hybrid DFT (HSE06) run on rhombohedral ordered Cd0.375Zn0.625Te (space group R3m, no. 160) finished: theoretical direct band gap = 1.669 eV
DFT (r2SCAN) run on Pd2AlSn (space group P21/c), -1.6% uniaxial strain along [001] finished: volume = 17 Å³ per atom
DFT (PBEsol) run on monoclinic Cs2KInF4 (space group Cm, no. 8) finished: incompressibility = 18 GPa
hybrid DFT (HSE06) run on trigonal IrAg2CuAl4 (space group P3m1, no. 156), +0.5% biaxial strain in the (0001) plane finished: density of states within about 0.2 eV of the Fermi energy = 0.186 states/eV per atom